formula, symmetry, case, functional, remark, calculated energy gap [eV]
Pt3HgO6 (platinum mercury oxide), "Cmmm, No. 65", -, HSEsol, -, 1.1
La2SrS2F4, "I4/mmm, No. 139", "biaxially strained by +1% in the (001) plane, cell otherwise fixed", HISS+SOC, -, 3.1
HfAuAl, P-6m2, -, WC, -, 0.0
B3NP2, Imm2, +3% uniaxial strain along [010], PBEsol0, -, 2.0
LaCuO3, R-3c, -1.2% uniaxial strain along [11-20], HSE06, "doubtful: the cells may differ in a second way, such as a distortion that only some of them made, so their differences needn't come from the stated change", 0.5
Al2NP, P3m1, at 2.5 GPa, r2SCAN, -, 0.0
Sr2ZnGe3, Cm, -, LDA, -, 0.0
Ti-Au-In compound TiAuIn2, "P4/mmm, No. 123", -, MS2, -, 0.0